Computed values

compound; symmetry; case; method; remark; result
H-covered AlN(000-1); -; "reaction Ga(C2H5)3(g) + H* → Ga(C2H5)2* + C2H6(g) (exchange with a surface group; the molecule's C atom bonds to the surface group's H atom, and the rest of the molecule stays on the surface) at a surface N atom, H on three top atoms in four, 1.00 nm² cell"; HSE06-D3(BJ)//r2SCAN+rVV10; not checked against measurements; "surface reaction barrier from the adsorbed reactant, E_act 1.29 eV; TS energy vs. separated reactants -0.75 eV; ΔE‡_rev (adsorbed products) 0.96 eV"
monoclinic hafnium oxide; -; Ru_Hf, total magnetic moment 2 μB for q = 0 and 1 μB for q = -1; DD-r2SCAN; such values missed their lab check; "reorganization energy in charge state 0, from the optimized geometry of charge state -1 0.87 eV; Huang–Rhys factor for lattice relaxation after the charge-state change -1 → 0, evaluated in charge state 0 16; ħω_eff, charge state q = 0, along the 0/-1 configuration coordinate 48 meV; reorganization energy in charge state -1, from the optimized geometry of charge state 0 0.89 eV; Huang–Rhys factor for lattice relaxation after the charge-state change 0 → -1, evaluated in charge state -1 16; ħω_eff, charge state q = -1, along the 0/-1 configuration coordinate 47 meV"
OH⁺ + InCl(OH) + 2e⁻ fragmentation channel of gas-phase InCl(OH)₂ under electron impact; -; -; r2SCAN-D4//ωB97X-D3(BJ); not checked against measurements; 0 K thermochemical limit for the reaction 16.33 eV
otherwise H-terminated Ge(110); -; reaction PH3(g) → PH2* + H* (dissociative adsorption) at two bonded surface atoms (bare Ge and bare Ge), 1.36 nm² surface cell; transition-state theory on HSE06-D3(BJ)//r2SCAN+rVV10 with a CCSD(T) cluster correction; r2SCAN+rVV10 missed its lab check on barriers; "log10 of the reaction rate per free site in s⁻¹ from the gas at 1 Torr and 300 °C 0.7; log10 of the reaction rate per free site in s⁻¹ from the gas at 1 Torr and 400 °C 0.9; log10 of the reaction rate per free site in s⁻¹ from the gas at 1 Torr and 500 °C 1.1; base-10 logarithm of the rate constant (s⁻¹) at 300 °C, with the adsorbed state as the initial state 3.8; base-10 logarithm of the rate constant (s⁻¹) at 400 °C, with the adsorbed state as the initial state 5.1; base-10 logarithm of the rate constant (s⁻¹) at 500 °C, with the adsorbed state as the initial state 6.0"
orthorhombic Pca2_1 HfO₂ with La and Gd on 6.25% and 6.25% of the cation sites and compensating V_O on 3.12% of the O sites; -; relaxed lattice parameters and positions (zero stress), one Hf₂₈La₂Gd₂O₆₂ SQS, no configurational averaging; LDA; -; "mean strain-clamped static permittivity, electronic plus ionic 24.4; long-axis (a) static dielectric constant, strain-clamped 20.3; static dielectric constant along b at fixed strain 24.3; static relative permittivity ε_r along the polar c-axis at constant strain 28.5"
Cu₃Sn; P6₃/mmc, hexagonal; structure optimized with r2SCAN; HSE06 + Boltzmann transport with a constant mean free path; not checked against measurements; "Δρ_⊥/ρ_0 (orbital, averaged over three axes, Bλ = 100 T·nm) 2.9 %; Δρ_⊥/ρ_0 (orbital, averaged over three axes, Bλ = 1000 T·nm) 54 %; longitudinal orbital MR (three-axis average, field × mean free path = 100 T nm) 1.4 %; longitudinal orbital MR (three-axis average, field × mean free path = 1000 T nm) 27 %"
CCCC* → CCC* + C* on Si-terminated CoSi₂(111); -; -; RPBE//rev-vdW-DF2; "not checked against measurements; the surface itself rearranges"; energy change of the surface reaction, each species adsorbed on its own 1.42 eV
step from cyclo[CH(O)CHCH₂CH₂CHCH]* and O* (initial state) to cyclo[CH(O)CHCH₂CHCHCH]* and OH* (final state) on the Ir(111) facet; -; -; RPBE//rev-vdW-DF2; a lower path, on which other bonds change too, may exist; energy barrier measured from the isolated adsorbed reactants 1.22 eV
wurtzite Zn0.67Mg0.33O with Y on 8.33% of the cation sites and compensating vacancies on 4.17% of the cation sites; -; stress-free, one quasi-random Zn26Mg16Y4O48 cell, lowest unconstrained path found for polarization reversal in 48 formula units; HSE06 on r2SCAN+rVV10 geometries; -; theoretical energy gap (at the transition state) 3.14 eV
a shorted capacitor of polar (Pca21) HfO2 (111) between Rh(111) electrodes; -; 6 cation planes thick, fcc Rh strained to fit the film, abrupt single-domain model, polarization counted from cubic fluorite; RPBE on r2SCAN+rVV10 geometries; "the same calculation in r2SCAN+rVV10 missed its lab check; includes any change in the interface's bonding"; Δφ_Bn on switching P from pointing toward the electrode to pointing away from it -0.09 eV
a-InGaZnO₄ with OH coverage of 6.9 nm⁻²; -; "surface Ga atom (bonded to 4 O, and to N of the adsorbate; 0.8 Å below the adsorbate-free surface's top heavy atom) beside reacted Sn(NMe2)4 (turned into C8H25N4Sn (with H from the slab, on Ga and O)), coverage = 0.86/nm2"; PBEsol ΔSCF on r2SCAN+rVV10 geometries; "its lab check passed, but had no case like this; one small patch, and a learned potential made the glass; the surface is metastable, as it has a lower form; other products may be lower"; binding energy offset of the gallium 2p3/2 photoemission peak from the substrate's own peak 0.35 eV
an isolated pair of neutral Li and Sr atoms; -; lowest electronic state found, spin-unrestricted; scalar-relativistic MP2; unlike r2SCAN's; "net number of unpaired electrons at 0.8 Å 1; net number of unpaired electrons at 0.9 Å 1; net number of unpaired electrons at 1 Å 1; net number of unpaired electrons at 1.1 Å 1; net number of unpaired electrons at 1.2 Å 1"